First-principles data

transition-state theory on r2SCAN+rVV10 (no better than guessing on published processes) gives the initial uptake of (ethylcyclopentadienyl)(pyrrolyl)ruthenium after the inhibitor aniline (100 Pa; a full layer wherever it stays) on clean (0001) surface of ruthenium in comparison with amorphous SiO2 bearing 4.1 OH per square nanometer (10 Pa precursor partial pressure) (remark: this method missed its lab check on sticking probabilities; first steps on ideal surfaces, not a film's selectivity; one patch of a glass that a learned potential made; the slab has a lower form; this approach missed its lab check on selectivity; uptake on Ru(0001) may be too high; uptake on SiO2 is rough) a log10 of the uptake selectivity for Ru(0001) over SiO2 (ratio of rates) at 250 °C of 5.8 and a log10 of the uptake selectivity for Ru(0001) over SiO2 (ratio of rates) at 350 °C of 4.9.